AMSET (on r2SCAN's bands) predicts that Ca2Al2O5 (space group Ima2) (wavelength: 193, thickness: 2000, diameter: 80, bias: 5, gap: G0W0, bands: semilocal) has a photodiode electron mobility μ_n of 69.5 cm2/V·s and a mobility μ_p of holes in the photodiode material of 14.7 cm2/V·s.